First-principles data

1. Y2FeAu [P4/mmm], -0.75% biaxial strain in the (001) plane: DFT-HSE06 (remark: doubtful) net spin moment 0.52 Bohr magnetons per atom